First-principles data

When Rh3Pd (P4/mmm) is calculated with r²SCAN, the per-atom electron population of the occupied Rh(4d) states is 8.1, the rhodium 4d band centre (filled states only, Fermi level at zero) is -2.99 eV, the per-atom electron population of the occupied Pd(4d) states is 9.2 and the palladium 4d band centre (filled states only, Fermi level at zero) is -3.15 eV.
We ran r²SCAN on Sc2Ir6P (Fm-3m) and found that its imaginary part of the interband dielectric function at 3 eV is 20 and its imaginary part of the interband dielectric function at 5 eV is 10.
When NbNi2Pd (Pmmn) is calculated with r²SCAN, the imaginary part of the interband dielectric function at 3 eV is 30 and the imaginary part of the interband dielectric function at 5 eV is 7.8.
When TaRu5 (P-62m) is calculated with r²SCAN, the DOS at E_F is 1.07 per eV per atom.
We ran r2SCAN+rVV10 on In2SnSbTe4 (P2/m) and found that its ρλ along the worst axis is 24.4 ×10⁻¹⁶ Ω m².
When K2BiWO4(PO4) (Ibca) is calculated with r²SCAN, the effective electron mass in the a direction is 1.5 m_0 and the electron effective mass along b is 2.3 m_0.
We ran r²SCAN on Ti2WFe (P4/mmm) and found that its imaginary part of the interband dielectric function at 0.5 eV is 95, its imaginary part of the interband dielectric function at 0.75 eV is 63, its imaginary part of the interband dielectric function at 1 eV is 48, its imaginary part of the interband dielectric function at 1.25 eV is 32, its imaginary part of the interband dielectric function at 1.5 eV is 26 and its imaginary part of the interband dielectric function at 2 eV is 18.
We ran r²SCAN on Mn2PdN (R-3m) and found that its mean net atomic charge of Mn from Bader analysis is 1.12 e, its mean net atomic charge of Pd from Bader analysis is -0.65 e and its mean net atomic charge of N from Bader analysis is -1.60 e.
When La3BiPO (P21/m) is calculated with r2SCAN+rVV10, the absorption cross section per unit volume of a small sphere in water from 400 to 700 nm is 11 μm²/μm³ and the absorption cross section per unit volume of a small sphere in water from 700 to 1350 nm is 6.5 μm²/μm³.
We ran r²SCAN on Ba3MgZn8 (P3m1) and found that its smallest zinc–zinc separation d_min is 2.62 Å, its shortest Mg–Zn bond length is 2.90 Å and its shortest Ba–Zn bond length is 3.26 Å.
We ran r²SCAN on Ca4RhSb (C2/c) and found that its DOS(E_F) (with SOC) is 0.36 per eV per atom.
We ran r²SCAN on VRhAl5 (P4/mmm) and found that its CIELAB lightness L* is 75, its color coordinate a* is -2, its CIELAB b* is 3 and its CIELAB chroma is 4.